Al1 As2 S8 Sc1 in P4̄ by r2SCAN (remark: doubtful: the cell and its end members may not have kept one structure) → ΔH_mix relative to ScAsS₄ (I4̄) and AlAsS₄ (I4̄) 9.620 meV/atom